| crystal | system | theory | remark | IR band strength lost per cell, taken as that of one line with the same peak amplitude [km/mol] |
|---|---|---|---|---|
| α-cristobalite SiO2(101) slab bearing 4.9 single silanols (≡Si-OH) per square nanometer of surface | loss peak (mostly the O-H stretch of weakly hydrogen-bonded OH bonded to Si; the lower in wavenumber of 2 such) in the infrared difference spectrum (after less before, reacting groups only, field normal to the surface, 20 cm-1 line width) of the step O-H* + RuCp2 → O-Ru(C5H5)* + CpH, 1.6 nm² per periodic cell | r2SCAN+rVV10 | not checked against measurements; the product may have lower forms | 18 |
| otherwise clean Si(001)-2×1 | loss peak (mostly the Sn-H stretch of SnH bonded to three Si) in the infrared difference spectrum (after less before, reacting groups only, field normal to the surface, 20 cm-1 line width) of the step H* + H* → H2(g) (at the two atoms of one dimer (Si-H and Sn-H)), 2.4 nm² cell | r2SCAN+rVV10 | not checked against measurements; the product may have lower forms | 39 |